First-principles data

Task: estimate the rev-vdW-DF2 result for the band of the umbrella of CH3 bonded to Si (3 modes per cell) at the reacting site before the step O-SiMe3* + Al2Me6 → O-Al2Me5* + SiMe4 (earlier: SiMe3(NMe2) binds at O-H and loses NMe2 as HNMe2) on α-cristobalite SiO2(101) slab bearing 4.9 single silanols (≡Si-OH) per square nanometer of surface (1.6 nm² cell) (remark: not checked against measurements).
Answer: infrared intensity (per cell, field normal to the surface) 19 km/mol